We ran r2SCAN on an O atom (bonded to 3 In; 3.40 Å from the defect) at interstitial H (charge +1; as a hydroxyl; nearest metals Zn at 2.5 Å, Zn at 2.5 Å, In at 2.8 Å, In at 2.8 Å and Ga at 2.9 Å) in a-InGaZnO4 at a low density of 5.24 g/cm³ (remark: such values missed their lab check; a learned potential made the glass; includes a lasting rearrangement of the glass) and found that its ¹⁷O QCC (C_Q) is 3.37 MHz and its asymmetry parameter η of the electric field gradient tensor is 0.06.